Simulation summary

Li4SrBi2 (space group R-3m, No. 166)
functional: r2SCAN meta-GGA
volume: 24.6 Å³ per atom

HfFe4Ge6(001) surface (space group I-42m, No. 121), 4.3 Å slab
functional: DFT (PBEsol)
net magnetic moment: 0.83 μB per atom

MnGa2S2Se2 (space group P1)
functional: r2SCAN meta-GGA
calculated widest gap near the Fermi level: 1.814 eV
calculated gap between filled and empty levels: 1.814 eV

AuInSb (space group F-43m), (110) surface, 7.1 Å film
functional: DFT (PBEsol)
remark: doubtful
density of states within about 0.2 eV of the Fermi level: 0.436 states/eV per atom